rev-vdW-DF2 gives the Sb adatom defect in free-standing monolayer MoSe2 (2H phase) (remark: not checked against measurements) a neutral defect formation energy relative to bulk Sb of 2.56 eV.
rev-vdW-DF2 gives Ru on W's site in free-standing monolayer 2H-WS2 (remark: not checked against measurements) a neutral-state formation energy with hcp ruthenium and body-centred cubic tungsten as the reference phases of 2.85 eV.